Computed values

Formula & Space group & System & Functional & Remark & Result \\
\hline
wurtzite AlN with 25% Zn and 25% Ti on the cation sublattice & - & cell and ions relaxed to zero stress, single Al24Zn12Ti12N48 SQS cell & DFT (LDA) & - & √(C_33^D/ρ) 8.17 km/s \\
rock salt AlN with Mg on 25% of the cation sites and Hf on 25% of the cation sites & - & stress-free, one quasi-random Al24Mg12Hf12N48 cell & HSE06 on r²SCAN+rVV10 geometries & this method missed its lab check & calculated bandgap energy (counting any defect levels) 2.6 eV \\
ruthenium monoaluminide (RuAl) & Pm-3m & tungsten incorporated on the aluminum sublattice & optB86b-vdW on r²SCAN geometries & not checked against measurements & E_sol(W), μ_W = E_bulk(W), μ_Al = E_bulk(Al) 0.35 eV \\
outward diffusion of O at the Co/Si-terminated CoSi(100) surface & - & 1.3 O atoms/nm², from its most stable site up to 2.15 Å deep to that on the surface & rev-vdW-DF2 & not checked against measurements & overall activation energy (no ZPE) 0.35 eV; ZPE correction to the activation energy -0.02 eV; kinetic prefactor (300 °C) 7.6e+12 s⁻¹ \\
clean Si(100)-p(2×2) buckled-dimer surface after addition of 5.1 HF per nm² & - & recoil ejection of H from the surface, outward normal impulse on an outermost hydrogen atom bound to 1 surface silicon atom, 1.18 nm² simulation cell at 0 K & r²SCAN molecular dynamics & this method missed its lab check on differences between elements' cohesive energies; from the kinematics of one elastic head-on hit from behind, so not a sputtering threshold & minimum He ion energy needed to transfer the threshold recoil energy 5.62 eV; minimum Ne ion energy needed to transfer the threshold recoil energy 19.9 eV; minimum Ar ion energy needed to transfer the threshold recoil energy 37.6 eV; minimum Kr ion energy needed to transfer the threshold recoil energy 76.9 eV; minimum Xe ion energy needed to transfer the threshold recoil energy 119 eV; threshold electron energy for knock-on ejection 1.66 keV \\
C & Fd-3m & Mn on C's site, charge -1, no free-carrier scattering, 1e20 defects/cm³ & HSE06 (partly with r²SCAN force constants) + T-matrix and Boltzmann transport & the same calculation in r2SCAN missed its lab check on dopants that give free carriers; from a small supercell, whose images affect the defect strongly & ⟨τ_ph-def⁻¹⟩ at 4 THz (IFC perturbation only) 0.20 ns⁻¹; ⟨τ_ph-def⁻¹⟩ at 6 THz (IFC perturbation only) 1.0 ns⁻¹; ⟨τ_ph-def⁻¹⟩ at 8 THz (IFC perturbation only) 3.5 ns⁻¹; ⟨τ_ph-def⁻¹⟩ at 12 THz (IFC perturbation only) 26 ns⁻¹; ⟨τ_ph-def⁻¹⟩ at 16 THz (IFC perturbation only) 210 ns⁻¹; ⟨τ_ph-def⁻¹⟩ at 24 THz (IFC perturbation only) 100 ns⁻¹ \\
Cl-for-Ru substitution at the CSL interface of RuAl(110) and TiN(111) (Ti-terminated) & - & preferred site, area per solute 1.64 nm², surface cell ratio 13:21, relative rotation 11.3°, residual TiN strain 1.7% / -1.2% & DFT (r2SCAN) & an idealized interface, with no sites tried inside the TiN & site volume of the Cl solute from Voronoi tessellation 15.7 Å3 \\
amorphous SiO2 with 4.1 OH per nm² & - & band of the bend of OH bonded to Si (mixed with the Si-O stretch of OH bonded to Si; motion of the slab's own bonds; the 2nd highest in wavenumber of 4 such; one mode per cell) at the reacting site before the step O-H* + Hf(NEtMe)4 → O-Hf(NEtMe)3* + HNEtMe, 1.5 nm² cell & r²SCAN+rVV10 & such values missed their lab check in r2SCAN+rVV10; one small patch, and a learned potential made the glass & harmonic vibrational frequency 1063 1/cm \\
loss of hydrogen to the surface, cyclo[CH2CHCHCHCHCHCHCH]* → cyclo[CCHCH2CHCHCHCHCH]* + H*, on Al-terminated θ-CuAl2(001) & - & - & r²SCAN+rVV10//rev-vdW-DF2 & not checked against measurements & ΔE of reaction with adsorbates at infinite separation 0.58 eV \\
bare C54-TiSi2(001) & - & reaction [C5H4N]* + Ru(tmm)(CO)3 → [C5H4N]Ru(tmm)(CO)2* + CO (Ru(tmm)(CO)3 = tricarbonyl(trimethylenemethane)ruthenium) at a full inhibitor layer of pyridine (bound by pyridine → C5H4N* + H*; 3.8 per nm²), less one molecule per cell,, 1.57 nm² cell, gas at 10 Pa & transition-state theory on optB88-vdW//r²SCAN+rVV10 & not checked against measurements; a structure isn't fully relaxed; an upper limit; from a constrained structure, not a true saddle; the slab has a lower form; the true top may be higher; with estimated vibrations & lg(k/s⁻¹) for the reaction starting from the adsorbed state, 250 °C -12.4 \\
a free-standing (010) film of 4 cation layers cut from non-polar orthorhombic (Pbcn) Hf0.5Zr0.5O2 & - & indexed on a 4.9 × 5.7 × 5.2 Å cell, Hf and Zr in alternate planes, bare & r²SCAN+rVV10 & not checked against measurements & vertical distance from cation layer 1 to cation layer 2, counted from the face where the vacuum level is higher 2.791 Å; vertical distance from cation layer 2 to cation layer 3, counted from the face where the vacuum level is higher 2.824 Å; vertical distance from cation layer 3 to cation layer 4, counted from the face where the vacuum level is higher 2.770 Å \\
Zr2Si & I4/mcm & (111) top surface, current in that plane and perpendicular to [10-1], single crystal with fully diffuse surfaces & r²SCAN + a Boltzmann size-effect model & not checked against measurements; its bulk resistivity comes from a calculation that missed its lab check & electrical resistivity as a 5 nm thin film at 295 K 54.3 μΩ cm; electrical resistivity as a 10 nm thin film at 295 K 41.7 μΩ cm; electrical resistivity as a 20 nm thin film at 295 K 34.7 μΩ cm \\
clean ruthenium (0001) versus OH-terminated amorphous SiO2 (4.1 OH/nm²) & - & initial uptake of RuO4 after the inhibitor 1,2,4-triazole (100 Pa; a full layer wherever it stays), 10 Pa precursor partial pressure & transition-state theory on optB88-vdW//r²SCAN+rVV10 (no better than guessing on published processes) & r2SCAN+rVV10 missed its lab check on sticking probabilities; first steps on ideal surfaces, not a film's selectivity; one patch of a glass that a learned potential made; the limits are for a further step that takes 1 s or no time; the slab has a lower form; this approach missed its lab check on selectivity; uptake on Ru(0001) may be too high & lower bound on the orders of magnitude by which uptake is faster on Ru(0001) than on SiO2 at 150 °C 10.1; lower bound on the orders of magnitude by which uptake is faster on Ru(0001) than on SiO2 at 250 °C 9.0; orders of magnitude by which uptake on Ru(0001) is faster than on SiO2 at 150 °C, upper limit 22.2; orders of magnitude by which uptake on Ru(0001) is faster than on SiO2 at 250 °C, upper limit 21.1 \\
hafnium(IV) oxide (HfO2) & P2_1/c & baddeleyite form, lattice parameters a < b < c, monoclinic angle β = 100°, under (110)[001] shear stress only & HSE06 on r²SCAN geometries & on a coarse k-mesh that may miss the band edges & band gap at the r2SCAN maximum stress 5.70 eV \\
Hf0.5Zr0.5O2 in the polar orthorhombic Pca2_1 structure with Al replacing 6.25% and Ge replacing 3.12% of the cations, charge-balanced by vacancies on 1.56% of the O sites & - & cell and ions relaxed to zero stress, single Zr15Hf14Al2GeO63 SQS cell & HSE06 on r²SCAN+rVV10 geometries & not checked against measurements & calculated bandgap energy (counting any defect levels) 5.2 eV \\
CH3C(O)CHC(O)CHO* + O* → CH3C(O)CHC(O)CO* + OH* on Cu(111) & - & - & RPBE//rev-vdW-DF2 & the barrier may be too low, as DFT didn't follow the whole path & E_a relative to separately adsorbed reactants 0.42 eV \\
monoclinic diarsenic triselenide & - & germanium incorporated on the arsenic sublattice, 4e Wyckoff site, 3 Se neighbours, mean distance 2.42 Å & DD-RSH-CAM & a further charge may be stable; this method missed its lab check & most positive thermodynamically stable charge state 1 e; lowest stable charge state -1 e \\
thiophene adsorbed on bare Ge(100), with buckled dimers (p(2×2)) & - & coverage 0.78 per nm², intact & rev-vdW-DF2//r²SCAN+rVV10 & the same calculation in r2SCAN+rVV10 missed its lab check & adsorption energy E_ads (negative = exothermic) -0.79 eV \\
InGaZnO4 in the amorphous phase & - & O atom (bonded to 1 In, 2 Ga and 1 Zn; 3.19 Å from the defect) at an O vacancy holding one H (charge -1; as H on metal; the missing O was bonded to 1 In, 1 Ga and 1 Zn; nearest metals In at 1.5 Å, Ga at 1.6 Å, Ga at 2.6 Å, Ga at 3.5 Å and Ga at 3.6 Å) & LAK on r²SCAN geometries & such values missed their lab check; a learned potential made the glass; the structure isn't a minimum in HSE06; metals trap two of the electrons, and in HSE06 such forms are almost never as stable as charge +1 & ¹⁷O quadrupole coupling constant (C_Q) -1.89 MHz \\
Ga2O3 in the amorphous phase & - & O atom (of a hydroxyl; neighbours Ga at 1.92 Å (which has 4 O), Ga at 1.93 Å (5 O); H at 0.968 Å; 0.97 Å from the defect) at interstitial H (charge +1; as a hydroxyl; nearest metals Ga at 2.5 Å, Ga at 2.6 Å, Ga at 2.9 Å, Ga at 3.0 Å and Ga at 3.3 Å) & LAK with a full core hole on r²SCAN geometries & such values missed their lab check; a learned potential made the glass & O K-edge onset energy relative to that of the same atom in the defect-free cell 1.84 eV; E_centroid(with defect) − E_centroid(without defect) for the same atom's O K-edge absorption 0.77 eV \\
reaction Al(N(CH3)2)3Cl* → Al(N(CH3)2)2Cl* + N(CH3)2* on Al-terminated γ-TiAl(110) & - & - & harmonic transition-state theory on RPBE//rev-vdW-DF2 & - & log10(k_f/s⁻¹) at 200 °C 7.5; log10(k_f/s⁻¹) at 300 °C 8.5; log10(k_f/s⁻¹) at 400 °C 9.2; log10 of the backward rate constant in site⁻¹ s⁻¹ at 300 °C and unit coverages 1.6 \\
trimolybdenum silicide (Mo3Si) & Pm-3n & Mo_Si-V_Si pair & PBEsol + transition-state theory with r²SCAN vibrations & the same calculation in r2SCAN missed its lab check on diffusion in compounds & lg D of the migrating defect, D in cm² s⁻¹, 300 °C -34.6 \\
dissociative attachment process e + SnCl3(NiPr2) → Cl + SnCl2(NiPr2)⁻ in the gas phase & - & - & r²SCAN-D4//ωB97X-D3(BJ) & not checked against measurements & E_th (thermochemical, 0 K) 0.26 eV \\
gaseous AlCl2(OH) & - & name: dichloro(hydroxo)aluminium & ωB97M-V without VV10//ωB97X-D3(BJ) & not checked against measurements & mean electronic polarisability at zero frequency 8.02 Å3 \\
the reaction Ir(EtCp)(chd)* → Ir(cyclo[C(CHCH3)CHCHCHCH])(chd)* + H* on Ir(111) precovered with 5.0 O per nm² & - & 1.61 nm² cell, chd: 1,3-cyclohexadiene & optB88-vdW//rev-vdW-DF2 & the same calculation in rev-vdW-DF2 missed its lab check on clean surfaces' barriers & transition-state destabilization relative to the clean surface, both energies referenced to the gas (positive = less stable) -0.02 eV \\
monoclinic (P21/c) ZrO2 with Ba on 9.38% of the cation sites and compensating vacancies on 4.69% of the O sites & - & stress-free, one quasi-random Zr29Ba3O61 cell & DFT (LDA) & - & one third of the trace of the static dielectric tensor at fixed strain 20.0; lowest principal clamped static permittivity ε^S 16.8; intermediate principal clamped static permittivity ε^S 21.2; highest principal static k value at fixed strain 21.9 \\
H transfer to the surface, BH2OC(CH3)(CHC(CH3)(O))* → BHOC(CH3)(CHC(CH3)(O))* + H*, on Ni(111) & - & - & harmonic transition-state theory on RPBE//rev-vdW-DF2 & - & log10 of the backward rate constant in site⁻¹ s⁻¹ at 300 °C and unit coverages 8.1; base-10 logarithm of the reactive sticking coefficient at 300 °C -11.8 \\
bare TiN(100) & - & reaction Mo(PhEt)2 → Mo(PhEt)* + PhEt* (Mo(PhEt)2 = bis(ethylbenzene)molybdenum), 1.16 nm² cell, gas at 10 Pa & transition-state theory on r²SCAN+rVV10 & this method missed its lab check on sticking probabilities; from a constrained structure, not a true saddle; with estimated vibrations & log10 of the prefactor of the reaction from the adsorbed state in s⁻¹ at 250 °C 12.4; lg(k/s⁻¹) for the reaction starting from the adsorbed state, 250 °C 1.3 \\
Si dangling bond (backed by two O and one Ge) with added Cl near the interface of SiO2 on Ge(001) & - & at a depth of 1.1 Å in amorphous SiO2 from interface 2 & hybrid DFT (HSE06) & one site in one model & total spin magnetisation in charge state 0 0.00 Bohr magnetons; closest-neighbor bond length of the Cl atom, to Si, charge state 0 2.031 Å; Q(Cl) from IAO analysis, charge state 0 -0.27 e \\
bare W(110) & - & MoO2Cl2 adsorbed on a full inhibitor layer of (dimethylamino)trimethylsilane (bound by SiMe3(NMe2) → SiC5H14N* + ½ H2; 2.0 per nm²), less one molecule per cell,, 1.48 nm² cell, gas at 10 Pa & transition-state theory on optB88-vdW//r²SCAN+rVV10 & not checked against measurements; the adsorbed precursor has a lower state, perhaps behind a barrier; with estimated vibrations & base-10 logarithm of the equilibrium fractional coverage of the intact adsorbate at 400 °C, without reactions 0.0 \\
bare ruthenium (0001) substrate & - & band of the in-plane vibration of H bonded to three Ru (the lower in wavenumber of 2 such; one mode per cell) at the reacting site before the step Me* + H* → CH4 (earlier: CH4 dissociates at a bond to H), 1.0 nm² surface cell & r²SCAN+rVV10 & such values missed their lab check in r2SCAN+rVV10 & harmonic vibrational frequency 763 1/cm; harmonic frequency with H replaced by D 541 1/cm \\
gallium mononitride (GaN) & P6_3mc & hexagonal wurtzite, tensile loading parallel to [2-1-13], cell otherwise free to deform & DFT (r2SCAN) & not checked against measurements & ε_eng at peak tensile stress 20 % \\